Simulation summary

compound, case, theory, remark, energy change on moving the solute from a substitutional site in bulk Cu to the most stable segregation site [eV]
cobalt impurity at the CSL Σ9 (221)[1-10] symmetric tilt boundary in fcc copper, one solute atom per 0.77 nm², RPBE, the same calculation in r2SCAN missed its lab check, 0.00